the Boltzmann equation for a metal (r2SCAN, scaled by Ziman's formula, with PBEsol's spin-orbit correction) predicts that NbW2C2 [R-3m] has a Ziman resistivity ρ$_{e}$-ph at T = 77 K (r²SCAN plus SOC correction, if any) of 4.04 uOhm cm.

r2SCAN predicts that the (102) surface of Zr2Ni3P3 [Pnma] (no spin) has an E$_{vac}$ − E$_{F}$ of 3.85 eV.

HSE06 gives Ba$_{2}$Ru$_{3}$O$_{8}$ [C2/m] a computed minimum direct band gap of 1.95 eV.

r2SCAN gives the (101) surface of NaLiMgCl4 [Imma] a surface energy σ of 0.18 J m⁻².

PBEsol predicts that full-Heusler MgPd$_{2}$Sb has a computed E$_{g}$ of 0.00 eV.

r2SCAN+rVV10 gives Cd2GeSe4 [I-42m] a total magnetic moment per atom of 0.00 Bohr magnetons per atom.

r2SCAN gives HfZrO [P21/c] a total magnetic moment per atom of 0.00 Bohr magnetons per atom.

r2SCAN gives the Co$_{3}$Al$_{2}$Si (01$\bar{1}$2) surface [P$\bar{3}$m1] a surface energy σ of 2.08 J m⁻².

RPBE predicts that Y3Ni4Zn2 [Amm2] (compare: mixture) has a RPBE equilibrium volume of 18.08 Å^3/atom and a RPBE formation energy of -0.411 eV atom⁻¹.

r2SCAN+rVV10 gives the BiInTe (001) surface [Pnma] a surface energy σ of 0.40 J m⁻².

Boltzmann equation in r2SCAN predicts that Rb$_{2}$SiAs$_{2}$ [Ibam] has a relative coherence contribution to the lattice thermal conductivity at 300 K (BTE, r2SCAN) of 8.02 %, a max-to-min anisotropy ratio of the phonon thermal conductivity at 300 K from r²SCAN BTE calculations of 3.69, a worst-direction phonon thermal conductivity k$_{ph}$ at 300 K (Boltzmann transport, r2SCAN) of 0.66 W/(m K), an average phonon broadening relative to mode frequency at 300 K from the BTE with the r2SCAN functional of 2.74 % and an average lattice thermal conductivity at 300 K from the Boltzmann transport equation with r2SCAN of 1.30 W/(m K).

r2SCAN+D4 with independent particles and HSE06's gap, at long wavelengths gives GeTe [Pnma] (gap: HSE06, wavelength: 589, thickness: 500) a n(0) (IPA) of 4.02 and an IPA birefringence Δn(0) in the static limit of 0.593. In the lab, GeTe (distorted rock-salt, R3m) shows a refractive index of 6 (electronic part, low-frequency (long-wavelength) limit).

r2SCAN gives Ag$_{2}$SnSeS$_{2}$ [Cmc2$_{1}$] an EPC constant λ at a p-type doping level of 0.1 holes/atom (r2SCAN) of 0.40, a logarithmic average phonon frequency ω$_{log}$ at 0.1 holes per atom in r2SCAN of 6.3 meV, a r2SCAN-based critical temperature for superconductivity in anisotropic theory under p-type doping of 0.1 holes per atom of 0.3 K and a superconducting T$_{c}$ at 0.1 holes/atom (r2SCAN) of 0.2 K.

r2SCAN gives CaV$_{4}$Se$_{8}$ [F$\bar{4}$3m] a heat of formation of -1.01 eV atom⁻¹.

HSE06 predicts that InSb3S6 [R3m] has a computed E$_{g}$ of 0.98 eV.

r2SCAN gives the Ca$_{2}$PtAg (100) surface [P2$_{1}$/m] a surface energy σ of 0.56 J m⁻².

r2SCAN+rVV10 gives Sr$_{4}$LaTi$_{5}$O$_{15}$ [C2/m] a heat of formation of -3.56 eV atom⁻¹.

r2SCAN+U predicts that CaFeSi4O10 [P4/ncc] has a volumetric mass density of 2.95 g/cc and a formation energy with respect to competing phases of 15 meV per atom.

HSE06 predicts that Al2Si2O5(OH)4 [P1] has a computed E$_{g}$ of 7.08 eV.

r2SCAN predicts that the La$_{2}$In$_{3}$Sn$_{3}$ (112) surface [P4mm] has a surface energy σ of 0.63 J m⁻².

r2SCAN gives InGaO$_{2}$ [R$\bar{3}$m] a computed E$_{g}$ of 0.00 eV.

r2SCAN predicts that the Sr$_{2}$YSbO$_{6}$ (111) surface [P2$_{1}$/c] has a surface energy σ of 1.34 J m⁻².

r2SCAN gives the (11-20) surface of Ba3MoN3 [P63/m] an E$_{vac}$ − E$_{F}$ of 1.92 eV.

AMSET without the carriers' screening of phonons (r2SCAN's bands fitted to HSE06's, with spin-orbit coupling) gives Cs$_{2}$RbAg$_{3}$P$_{2}$ [R$\bar{3}$m] a polar optical phonon (POP) fraction of intrinsic hole scattering at 600 K of 98 %, a ratio of the maximum p-type power factor along the best axis to the worst-axis power factor at the same carrier concentration (AMSET, 600 K) of 1.4, a (S²σ)_max for hole doping along the highest-PF axis (AMSET, T = 600 K) of 3.8 μW/(cm K²), an AMSET electrical conductivity at 600 K for a hole concentration of 10¹⁹ cm⁻³ of 2 S/cm and a μ$_{p}$ from AMSET at 600 K and 10¹⁹ holes/cm³ of 1 cm²/(V s).

HSE06, on the structure from r2SCAN+U, of the electrons alone, at long wavelengths gives FeV$_{2}$O$_{6}$ [C2/c] a refractive index from the HSE06 hybrid functional of 2.074 and a HSE06-calculated refractive-index anisotropy Δn of 0.051.

HSE06 gives La$_{3}$AlO$_{6}$ [Cmc2$_{1}$] a heat of formation of -3.47 eV atom⁻¹.

r2SCAN gives Ta$_{3}$Si$_{2}$ [P4/mbm] a spectral width of the hyperbolic region of 0.00 eV, a C* (CIE L*C*h) of 6, a color coordinate L* of 78, a CIELAB red–green component of -1, a colour coordinate b* of 6 and a plasma energy (minimum over polarisation directions) of 3.03 eV.

r2SCAN predicts that Y$_{3}$Cu$_{2}$Ga [Cmcm] has a total magnetic moment per atom of 0.00 Bohr magnetons per atom.

G0W0@r2SCAN predicts that LaAg$_{8}$Al$_{4}$ [I4/mmm] has an excited-electron lifetime at 2 eV from one-shot GW of 14.1 fs, a hot-electron inelastic mean free path at 2 eV calculated with G0W0 of 2.3 nm, a hot-electron inelastic mean free path at 5 eV calculated with G0W0 of 1.0 nm, a G0W0 hole lifetime at 2 eV of 7.0 fs and an inelastic scattering length of holes at 2 eV in the G0W0 approximation of 4.9 nm.

r2SCAN, of the electrons alone, at long wavelengths predicts that monoclinic copper germanium sulfide [Cc] has a birefringence Δn of 0.253 and an index of refraction (n) of 3.394.

HSE06 predicts that ZnPdF$_{6}$ [R$\bar{3}$] has a computed E$_{g}$ of 3.79 eV.

HSE06 predicts that BaCuSiTe$_{3}$ [Pc] has a computed minimum direct band gap of 2.27 eV.